Simulation summary

TiRhCu (I4mm); DFT (PBEsol); near-Fermi-level density of states (DOS, window half-width ≈ 0.4 eV): 0.582 states/eV per atom
Ti2Ge (101) (I4/mcm, #140), 11.7 Å film; DFT-LDA; calculated band gap: 0.00 eV